## Zn3CdSb2Te3 (space group #17)
MPB, on r2SCAN+rVV10 with the gap of HSE06 results
minimum waveguide pitch (two guides, λ = 1550 nm): 1177 nm

## Tb4MgAs4Te (space group I-4), temperature: 300
Boltzmann equation in PET-OMat, on a structure that the potential relaxed and DFT didn't results
remark: without scattering by electrons; metallic, and in good metals electrons carry most of the heat; the lattice part leaves out scattering by electrons, so may be too high
lattice thermal conductivity along the b axis at 300 K from the Boltzmann transport equation with a machine-learning potential: 2.88 W/(m K)
κph ∥ c (300 K, BTE, ML potential): 3.37 W/(m K)

## (311)-oriented breathing pyrochlore Cr4GaLiO8 surface
r2SCAN+U results
remark: may be polar
surface energy per unit area: 1.63 J m-2

## terbium manganite (TbMnO3) (space group #62), temperature: 300
Boltzmann equation in PET-OMat, on a structure that the potential relaxed and DFT didn't results
MLIP-BTE ⟨κ_lat⟩ at 300 K: 4.66 W/(m K)
lattice thermal conductivity along the most conductive direction at 300 K from the Boltzmann transport equation with a machine-learned potential: 5.04 W/(m K)
lowest directional lattice thermal conductivity at 300 K from the Boltzmann transport equation with a machine-learning interatomic potential: 4.12 W/(m K)
κL,max/κL,min at 300 K (MLIP, BTE): 1.22
average lattice thermal conductivity without isotope scattering at 300 K from the Boltzmann transport equation with a machine-learned interatomic potential: 4.67 W/(m K)
mean ratio of phonon linewidth to phonon frequency at 300 K from the Boltzmann equation with MLIP force constants: 2.27 %

## Na3CN5 (space group #221)
DFT (r2SCAN) results
high-frequency dielectric constant: 2.51
lowest optical phonon frequency: 46 cm⁻¹
ω_max(Γ) with LO–TO splitting: 2133 cm⁻¹
reciprocal effective permittivity for polarons (1/ε∞ − 1/ε0): 0.230

## MnBeB3 (space group P2/m), (110) surface, no spin
DFT-PBEsol results
surface energy per unit area: 2.41 J m-2

## Rh2WO6 (space group P321)
r2SCAN+U results
ρ: 8.41 g/cm^3
signed distance to the hull of all other phases (positive above): 17 meV per atom

## SrC6F (space group #164)
DFT (r2SCAN) results
formation energy: -0.80 eV atom⁻¹

## Ti2ZrO3 (space group #189)
r2SCAN+U results
calculated energy band gap: 0.00 eV

## SnZnNa2S4 (space group #121)
DFT (r2SCAN) results
ρ: 3.50 g/cm^3
signed distance to the hull of all other phases (positive above): 81 meV per atom
cohesive energy: 3.27 eV atom⁻¹

## FeW2B2 (space group #71)
DFT (r2SCAN) results
volume per atom: 10.3 Å³ per atom

## AlTlO3 (space group #62), temperature: 300, bands: hse06, carriers: electrons, doping: 19
perturbation theory (r2SCAN) results
electronic contribution to the dielectric constant as entered in AMSET: 5.3